Computed values

| crystal | symmetry | theory | result |
|---|---|---|---|
| calcium nickel zinc arsenide (Ca2Ni3ZnAs4) | P-4m2, No. 115 | DFT (r2SCAN) | first-neighbor distance r(Ni–As) 2.35 Å; first-neighbor distance r(Zn–As) 2.51 Å; first-neighbor distance r(Ca–As) 3.14 Å |
| rhodium copper gallium boride (Rh5Cu2GaB2) | P4/mbm, No. 127 | DFT (r2SCAN) | first-neighbor distance r(Rh–B) 2.11 Å; first-neighbor distance r(Rh–Ga) 2.52 Å; first-neighbor distance r(Cu–B) 2.55 Å |